Computed values

An Au substitutional on Ag (Au$_{\mathrm{Ag}}$) (site 1 of 3) in Ag$_5$In$_3$ in Cmmm (1 out of 20) was studied in DFT (r2SCAN), where its density of electronic states g(E) within roughly 0.4 eV on either side of the Fermi level equals 0.303 states/eV per atom.